Simulation summary

* andalusite-type Al2GeO5: HSE volume 11.3 Å³/atom
* Al3Hf2Ir(02-21) surface in R-3m, No. 166: r²SCAN surface energy 1.93 J/m2